We ran HSE06-D3//r2SCAN+rVV10 on SiHCl<sub>3</sub> on 1 ML OH-capped 4H-SiC(0001) (one OH atop each top Si) (adsorbed as the whole molecule, 1.02 per square nanometre) (remark: not checked against measurements; an idealized termination) and found that its adsorption energy, negative when adsorption is favourable is -0.42 eV.